DFT results

Within DFT (PBEsol), a single vacancy adjacent to interstitial F in Ge-I (experimental lattice constant, charge state -1, C1 symmetry (close to Cs)) (remark: the ground state's spin is unsure; another spin is lower in r2SCAN) is found to have a defect bond length d_F-Ge from a single-k-point calculation in the 64-site supercell of 1.821 Å.